Compound  Symmetry  Case  Method  Remark  Result
c-BN  -  V(B)–O(N) pair, ground-state configuration in each charge state  HSE06 hybrid DFT  it may have changed its form; not checked against measurements  ΔEf at -2% biaxial strain in the (001) plane, lowest-energy defect orientation, q = -1, EF = E_VBM -153 meV
CoSi  P2₁3  Ir(Co)  r2SCAN meta-GGA  -  ΔV_rel, 216-site supercell 6.6 Å3; distance from the point-defect atom to the closest silicon atom 2.37 Å; Bader net charge of the iridium atom forming the defect -2.08 e
O-site Cl dopant in amorphous InGaZnO (In/Ga/Zn = 1/1/2)  -  -  HISS  a learned potential made the glass; not checked against measurements; the sites that gave a value needn't be typical  site-to-site standard deviation of the oxygen vacancy filling energy (from ½Cl₂, charge 0 → +1, EF at the conduction band minimum) 0.31 eV
YCu₄Al₈  I4/mmm  r2SCAN lattice parameters and atomic positions  PBEsol + Boltzmann transport with a constant relaxation time  the same calculation in r2SCAN missed its lab check on Hall coefficients for a constant mean free path; a component's sign depends on the scattering that is assumed  ordinary RH (B ∥ a, B → 0, 295 K) 4.97 ×10⁻¹⁰ m³/C; 295 K low-field ordinary Hall coefficient (B along c, electrons negative, holes positive) 1.57 ×10⁻¹⁰ m³/C; ordinary Hall coefficient R0 in the weak-field limit at 295 K, averaged over directions (negative for electron-like carriers) 3.83 ×10⁻¹⁰ m³/C